Simulation summary

| compound | symmetry | system | method | highest power factor normalised by the relaxation time at 300 K [×10¹⁰ W/(m K² s)] | highest power factor normalised by the relaxation time at 600 K [×10¹⁰ W/(m K² s)] | highest power factor normalised by the relaxation time at 900 K [×10¹⁰ W/(m K² s)] |
|---|---|---|---|---|---|---|
| TlSe-type InTe2Tl | - | hole transport | HSE06+SOC | 3.3 | 8.2 | 15 |
| Ba2NdNbO6 | Fm-3m | holes | r2SCAN+SOC | 36 | 72 | 94 |